| Compound | Symmetry | Functional | Highest mode slope [cm-1/GPa] | Highest mode Gruneisen parameter | Least Gruneisen parameter of modes from 50 cm-1 | Bulk modulus [GPa] | measured |
|---|---|---|---|---|---|---|---|
| ordered CdGe0.5Si0.5P2 | I-4, No. 82 | DFT (r2SCAN) | 8.2 | 1.39 | -1.1 | 78 | - |
| Cu2Si2Y | I4/mmm, No. 139 | DFT (r2SCAN) | 5.9 | 1.66 | 1.6 | 125 | - |
| manganese bismuth telluride | R-3m, No. 166 | r2SCAN+rVV10 | 3.0 | 0.60 | 0.3 | 31 | - |
| B-V2O5 | C2/c | DFT (r2SCAN) | 1.8 | 0.22 | -0.01 | 123 | V2O5 (Pmmn): bulk modulus 50 GPa |
| Al8Fe4Yb | I4/mmm, No. 139 | DFT (r2SCAN) | 5.8 | 1.63 | 0.85 | 110 | - |
| CdGa4P4S | R3m, No. 160 | DFT (r2SCAN) | 5.2 | 1.10 | -0.7 | 81 | - |
| Ge3LaRu | I4mm, No. 107 | DFT (r2SCAN) | 3.9 | 1.50 | 0.5 | 104 | - |
| Pb3SeZr5 | P6_3/mcm, No. 193 | DFT (r2SCAN) | 3.8 | 1.54 | 1.3 | 109 | - |
| ordered Sr0.5Ca0.5CO3 | Pmc2_1, No. 26 | DFT (r2SCAN) | 4.8 | 0.24 | -3.3 | 76 | - |
| BiO3Zn | R3, No. 146 | DFT (r2SCAN) | 6.3 | 1.39 | 0.02 | 129 | - |
| O4VW | Cmmm, No. 65 | r2SCAN+U | 4.2 | 1.23 | -3.9 | 238 | - |
| CuHf5Sb3 | P6_3/mcm, No. 193 | DFT (r2SCAN) | 2.8 | 1.71 | 1.0 | 132 | - |
| C3A | I4/mmm, No. 139 | DFT (r2SCAN) | 3.8 | 0.73 | 0.55 | 149 | - |
| ZrTi3N4 | Cmmm | DFT (r2SCAN) | 3.3 | 1.52 | 1.22 | 281 | - |
| spinel MgO4Rh2 | - | DFT (r2SCAN) | 4.8 | 1.46 | -0.15 | 188 | - |
| olivine-type Mg2S4Sn | - | DFT (r2SCAN) | 6.2 | 0.84 | -0.6 | 54 | - |